DFT results

Q: What does r2SCAN+rVV10 give for a surface O atom (bonded to 2 Si; 4.0 Å below the adsorbate-free surface's top heavy atom) beside reacted Hf(OiPr)4 (split into C9H21HfO3 (on O) and C3H7O (on Si)) on a-SiO2 (4.1 Si-CH3/nm²) (coverage 0.34 × 10¹⁴ cm⁻²) (remark: one small patch, and a learned potential made the glass; other products may be lower)?
A: The minimum bond distance r_min(O–Si) is 1.61 Å and the longest O-Si bond distance is 1.62 Å.